| compound | symmetry | method | calculated SOC-corrected minimum direct gap [eV] |
|---|---|---|---|
| H8 I1 N4 P1 | P4/nbm | r²SCAN+rVV10 | 4.38 |